Computed values

DD-PBE0 on HSE06 geometries predicts that Ag on Zn's site next to Li on Zn's site in wurtzite ZnO (space group P63mc) (charge 0, spin 1, about Cs symmetry, nucleus: O with 3 Zn at 2.01 to 2.02 Å and 1 Ag at 2.10 Å, 2.1 Å from the atom with the most spin) has an a_iso(¹⁷O) of -23.4 MHz, a ¹⁷O anisotropic HFCC A_aniso (A∥ = A_iso + 2A_aniso) of -30.5 MHz, a ¹⁷O NQCC of -7.16 MHz and an integrated spin magnetization in the atom's Voronoi volume of 0.393 electrons.
PBEsol on HSE06 geometries predicts that the (Be_Ga–Li_Ga) defect complex in beta-Ga2O3 (space group C2/m) (charge -2, spin 1/2, on the Ga site with 4 O at a mean 1.84 Å and the Ga site with 6 O at a mean 2.00 Å, about C1 symmetry, nucleus: O with 1 Be at 1.69 Å, 1 Ga at 1.88 Å and 1 Li at 2.26 Å, with the most spin) has an a_iso(¹⁷O) of -27.6 MHz, a ¹⁷O anisotropic HFCC A_aniso (A∥ = A_iso + 2A_aniso) of -98.1 MHz, a ¹⁷O NQCC of -8.57 MHz and an integrated spin magnetization in the atom's Voronoi volume of 0.649 electrons.
DD-PBE0 on HSE06 geometries predicts that F on O's site next to Y on Ge's site in alpha-quartz GeO2 (space group P3121) (charge -1, spin 1/2, about C1 symmetry, nucleus: O with 2 Ge at 1.74 to 1.77 Å, 1.77 Å from the atom with the most spin) (remark: this charge is never the stable one) has an a_iso(¹⁷O) of -33.2 MHz, a ¹⁷O anisotropic HFCC A_aniso (A∥ = A_iso + 2A_aniso) of -10.9 MHz, a ¹⁷O NQCC of -7.46 MHz and an integrated spin magnetization in the atom's Voronoi volume of 0.061 electrons.
PBEsol on HSE06 geometries gives the (N_O–Si_Hf) defect complex in ferroelectric orthorhombic HfO2 (charge 0, spin 1/2, on the O site with 3 Hf at a mean 2.10 Å, about C1 symmetry, nucleus: O with 1 Si at 1.73 Å and 2 Hf at 2.19 to 2.46 Å, 2.4 Å from the atom with the most spin) (remark: this charge is never the stable one; the electron may be partly the host's own) an a_iso(¹⁷O) of -25.4 MHz, a ¹⁷O anisotropic HFCC A_aniso (A∥ = A_iso + 2A_aniso) of -16.2 MHz, a ¹⁷O NQCC of -3.50 MHz and an integrated spin magnetization in the atom's Voronoi volume of 0.099 electrons.
HSE06 predicts that F on O's site next to Zn on Al's site in alpha-Al2O3 (space group R-3c) (charge +1, spin 1/2, about C1 symmetry, nucleus: O with 4 Al at 1.87 to 2.03 Å, 2.51 Å from the atom with the most spin) has an a_iso(¹⁷O) of -15.2 MHz, a ¹⁷O anisotropic HFCC A_aniso (A∥ = A_iso + 2A_aniso) of -20.4 MHz, a ¹⁷O NQCC of -1.02 MHz, a quadrupolar asymmetry parameter η_Q of 0.72, an integrated spin magnetization in the atom's Voronoi volume of 0.117 electrons and an atomic s spin population ρ_s (PAW sphere) of 0.003 electrons.
HSE06 predicts that the (Ga_Hf–N_O) defect complex in HfZrO4 (space group Pc) (polar orthorhombic phase, Hf and Zr in alternate (001) planes, charge +1, spin 1/2, on the O site with 2 Hf and 1 Zr at a mean 2.11 Å, about C1 symmetry, nucleus: O with 1 Hf at 2.11 Å, 2 Zr at 2.11 to 2.23 Å and 1 Ga at 2.15 Å, 2.97 Å from the atom with the most spin) has an a_iso(¹⁷O) of -2.29 MHz, a ¹⁷O anisotropic HFCC A_aniso (A∥ = A_iso + 2A_aniso) of -1.12 MHz, a ¹⁷O NQCC of -1.59 MHz, a quadrupolar asymmetry parameter η_Q of 0.34, an integrated spin magnetization in the atom's Voronoi volume of 0.005 electrons and a local p-channel spin population (PAW-sphere projection) of 0.004 electrons.
r2SCAN on HSE06 geometries predicts that a Tc_Si center in alpha-quartz SiO2 (space group P3_221) (charge -1, spin 2, about C2 symmetry, nucleus: O with 2 Si at 1.60 to 1.62 Å, 3.54 Å from the atom with the most spin, mean of 2 alike) (remark: in a test radical the isotropic part was over 25% off the all-electron value) has an a_iso(¹⁷O) of -0.58 MHz and a ¹⁷O anisotropic HFCC A_aniso (A∥ = A_iso + 2A_aniso) of -0.22 MHz.
DD-PBE0 on HSE06 geometries predicts that a Co_Zr center in monoclinic ZrO2 (space group P2_1/c) (charge -2, spin 3/2, about C1 symmetry, nucleus: O with 2 Zr at 1.99 to 2.01 Å and 1 Co at 2.16 Å, 2.16 Å from the atom with the most spin) has an a_iso(¹⁷O) of -10.3 MHz, a ¹⁷O anisotropic HFCC A_aniso (A∥ = A_iso + 2A_aniso) of -2.71 MHz, a ¹⁷O NQCC of -0.40 MHz and an integrated spin magnetization in the atom's Voronoi volume of 0.041 electrons.
PBEsol on HSE06 geometries predicts that the (Hf_Y–H_i) defect complex in bixbyite Y2O3 (charge -1, spin 1/2, on the Y site with 6 O at a mean 2.28 Å, about C1 symmetry, nucleus: O with 4 Y at 2.22 to 2.29 Å, 4.46 Å from the atom with the most spin) has an a_iso(¹⁷O) of -12.3 MHz, a ¹⁷O anisotropic HFCC A_aniso (A∥ = A_iso + 2A_aniso) of -2.87 MHz, a ¹⁷O NQCC of -0.90 MHz and an integrated spin magnetization in the atom's Voronoi volume of 0.058 electrons.
DD-PBE0 on HSE06 geometries predicts that the (Hf_La–V_La) defect complex in hexagonal La2O3 (space group P-3m1) (charge -1, spin 1/2, about C1 symmetry, nucleus: O with 1 O at 2.20 Å and 5 La at 2.50 to 2.86 Å, with the most spin) (remark: this charge is never the stable one; not fully relaxed) has an a_iso(¹⁷O) of -85.3 MHz, a ¹⁷O anisotropic HFCC A_aniso (A∥ = A_iso + 2A_aniso) of -81.4 MHz, a ¹⁷O NQCC of -8.01 MHz and an integrated spin magnetization in the atom's Voronoi volume of 0.521 electrons.
HSE06 predicts that N on O's site next to N on O's site in anatase TiO2 (space group I41/amd) (charge -1, spin 1/2, about C1 symmetry, nucleus: O with 3 Ti at 1.92 to 2.00 Å, 2.53 Å from the atom with the most spin) (remark: this charge is never the stable one) has an a_iso(¹⁷O) of -1.68 MHz, a ¹⁷O anisotropic HFCC A_aniso (A∥ = A_iso + 2A_aniso) of -2.18 MHz, a ¹⁷O NQCC of -1.20 MHz, a quadrupolar asymmetry parameter η_Q of 0.52, an integrated spin magnetization in the atom's Voronoi volume of 0.014 electrons and a local p-channel spin population (PAW-sphere projection) of 0.012 electrons.
r2SCAN on HSE06 geometries predicts that the (Sc_Mg–V_Mg) defect complex in rock-salt MgO (charge +2, spin 3/2, about C2v symmetry, nucleus: O with 5 Mg at 2.13 to 2.23 Å, with the most spin, mean of 2 alike) (remark: in a test radical the isotropic part was over 25% off the all-electron value) has an a_iso(¹⁷O) of -25.4 MHz and a ¹⁷O anisotropic HFCC A_aniso (A∥ = A_iso + 2A_aniso) of -30.0 MHz.